Simulation summary

r2SCAN+rVV10+SOC predicts that the (010) face of NaLiZnSe2 [C2/m, #12] (8.1 Å thin film) (remark: doubtful: it includes the strain energy of another functional's geometry) has a surface energy γ of 0.6 J/m^2. r2SCAN gives the neutral Te(Pb) defect in Pb2CdTe3 [Immm, #71] (30-atom supercell, elemental reference states) a ΔEf of 2.0 eV. r2SCAN predicts that the (001) surface of Ba2SrS3 [Immm] (13.2 Å film) has an ionization potential (IP) of 3.9 eV. PBEsol gives Sn substituting for Sb in ScHfSb [P4/nmm] (1 in 8) a mean density of states in a window of roughly ±0.4 eV centred on EF of 0.788 states/eV per atom. MACE-MPA-0 (machine-learned potential) predicts that CsO4I [I41/amd, #141] has an E_form of -0.9 eV/atom. r2SCAN gives Te substituting for As (site 2 of 2) in Ga5N2PAs2 [R3m] (1 in 8) (remark: doubtful) a ΔE_sub of 1.0 eV. N12-SX predicts that the Ta(V) defect (9-fold site) in V3Al [P4/mmm, #123] (16.7% Ta doping) has a mean density of states in a window of roughly ±0.4 eV centred on EF of 0.516 states/eV per atom. r2SCAN+SOC gives the neutral Rh(Ti) defect (next to 8 Ti) in Ti5Rh3 [Im-3m, #229] (32-atom cell, Rh-rich growth conditions) (remark: doubtful: it includes the strain energy of another functional's geometry) a ΔEf of -2.6 eV.